Calculated properties

| Formula | Space group | Functional | Range-separation parameter of the model dielectric function [Å⁻¹] |
|---|---|---|---|
| AgZn2InSe4 | I-42m, No. 121 | a fit to the RPA's screening (on r2SCAN's bands) | 1.19 |
| KGa3 | I-4m2 | a fit to the RPA's screening (on r2SCAN's bands) | 1.13 |
| BeTh2O4Se | Pbcm, No. 57 | a fit to the RPA's screening (on r2SCAN's bands) | 1.40 |
| SrAgAs | P63/mmc, No. 194 | a fit to the RPA's screening (on r2SCAN's bands) | 1.23 |
| cesium thiocyanate (CsSCN) | Pnma, No. 62 | a fit to the RPA's screening (on r2SCAN's bands) | 1.25 |
| metaboric acid (HBO2) | R3, No. 146 | a fit to the RPA's screening (on r2SCAN's bands) | 1.50 |
| Ba4BiAsO | I4mm, No. 107 | a fit to the RPA's screening (on r2SCAN's bands) | 1.14 |
| LuAgCd3Se5 | P3m1, No. 156 | a fit to the RPA's screening (on r2SCAN's bands) | 1.20 |